Those unreacted Si-H bonds that were held in place (5 per cell) around the step SiH2Cl2(g) → SiHCl2* + H* (at two neighbouring top atoms (bare Si and bare Si)) on otherwise H-terminated Si(111) (1.2 nm² supercell) was studied in finite-field PBEsol (remark: not checked against measurements; each bond is taken as a local mode), where its total stretching-mode intensity IIR before the reaction step (surface-normal field) equals 53 km/mol.
Those unreacted O-H bonds that were held in place (6 per cell) around the step O-MoCl3(OH)* + H2O → O-MoCl2(OH)2* + HCl (earlier: MoCl5 binds at O-H and loses Cl as HCl, then H2O replaces the grafted group's Cl with OH, releasing HCl) on α-cristobalite SiO2(101) with 4.9 single silanols per nm² (1.6 nm² cell) was studied in finite-field PBEsol (remark: not checked against measurements; each bond is taken as a local mode), where its total stretching-mode intensity IIR before the reaction step (surface-normal field) equals 253 km/mol.